Simulation summary

rhombohedral FrCeS$_2$ in R$\bar{3}$m was studied in r2SCAN+rVV10, where its electron density of states mass equals 0.90 m_e, its effective density of conduction states at 300 K equals 2.1e+19 per cm³, its distance to the next conduction band of its spin equals 0.22 eV, its distance to the conduction bottom of the other spin equals 0.12 eV, its hole mass equals 38 m_e and its hole density of states mass equals 21 m_e.
triclinic K$_2$FeBr$_4$ in P$\bar{1}$ was studied in r2SCAN+U+rVV10, where its electron density of states mass equals 25 m_e, its effective density of conduction states at 300 K equals 3.1e+21 per cm³, its distance to the next conduction band of its spin equals 0.00 eV, its hole mass equals 44 m_e, its hole density of states mass equals 17 m_e and its effective density of valence states at 300 K equals 1.7e+21 per cm³.
rhombohedral Cs$_4$ZnP$_2$ in R$\bar{3}$m was studied in r2SCAN+rVV10, where its electron density of states mass equals 0.33 m_e, its effective density of conduction states at 300 K equals 4.7e+18 per cm³, its distance to the next conduction band equals 0.91 eV, its hole mass equals 1.5 m_e, its hole density of states mass equals 2.8 m_e and its effective density of valence states at 300 K equals 1.2e+20 per cm³.
triclinic FrSnS$_3$ in P$\bar{1}$ was studied in r2SCAN+rVV10, where its electron density of states mass equals 1.2 m_e, its effective density of conduction states at 300 K equals 3.5e+19 per cm³, its distance to the next conduction band equals 0.49 eV, its hole mass equals 5.0 m_e, its hole density of states mass equals 7.7 m_e and its effective density of valence states at 300 K equals 5.4e+20 per cm³.
tetragonal AgAlSnTe$_4$ in I$\bar{4}$ was studied in r2SCAN+rVV10, where its electron density of states mass equals 0.39 m_e, its effective density of conduction states at 300 K equals 6.1e+18 per cm³, its distance to the next conduction band equals 1.27 eV, its hole mass equals 0.51 m_e, its hole density of states mass equals 1.1 m_e and its effective density of valence states at 300 K equals 2.9e+19 per cm³.
monoclinic Ho(C$_2$O$_4$)F·4H$_2$O in C2/c was studied in r2SCAN+rVV10, where its electron density of states mass equals 12 m_e, its effective density of conduction states at 300 K equals 1e+21 per cm³, its distance to the next conduction band equals 0.00 eV, its hole mass equals 13 m_e, its hole density of states mass equals 15 m_e and its effective density of valence states at 300 K equals 1.5e+21 per cm³.
monoclinic Rb$_2$KTl$_3$Br$_6$ in C2/m was studied in r2SCAN+rVV10, where its electron density of states mass equals 0.46 m_e, its effective density of conduction states at 300 K equals 7.7e+18 per cm³, its distance to the next conduction band equals 0.47 eV, its hole mass equals 4.4 m_e, its hole density of states mass equals 4.6 m_e and its effective density of valence states at 300 K equals 2.5e+20 per cm³.
Within r2SCAN+rVV10, monoclinic CsLiCeS$_3$ in P2$_1$/m is found to have an electron density of states mass of 25 m_e, an effective density of conduction states at 300 K of 3.1e+21 per cm³, a distance to the next conduction band of 0.00 eV, a hole mass of 4.9 m_e, a hole density of states mass of 5.2 m_e and an effective density of valence states at 300 K of 3e+20 per cm³.